{"formula": "K2PbSe2O8", "sg": "R-3m", "case": "-1.6% biaxial strain in the (11-20) plane", "xc": "TPSSh", "theoretical direct band gap [eV]": 5.266}
{"formula": "Hf10ZnCd", "sg": "I4/mmm", "xc": "r2SCAN+SOC", "theoretical band gap Eg [eV]": 0.00}
{"formula": "MgGa2Se3Te", "sg": "P1", "case": "+1.5% uniaxial strain along [010], other dimensions held", "xc": "r²SCAN", "ε(0)": 9.2}
{"formula": "Sb3Ga2PAs4", "sg": "Imm2", "xc": "r2SCAN+SOC", "formation energy from the elements [eV per atom]": 0.06}
{"formula": "SrTiPt2Ga", "sg": "I-4m2", "case": "-1.5% biaxial strain in the (001) plane", "xc": "PET-OMAD-S (machine-learned potential)", "lowest Γ-point phonon frequency excluding acoustic modes (imaginary reported as negative) [cm⁻¹]": 94.74}
{"formula": "ScGaN2", "sg": "R-3m", "xc": "HSE06", "theoretical direct band gap [eV]": 4.152}
{"formula": "Hf2ZrTiO8", "sg": "Imm2", "xc": "optB88-vdW+U", "theoretical band gap Eg [eV]": 2.91}
{"formula": "Zn2SbTe", "sg": "Amm2", "xc": "OFR2", "density of states within about 0.2 eV of the Fermi energy [states/eV per atom]": 0.312, "Fermi velocity averaged over the Fermi surface [10⁵ m/s]": 8.449}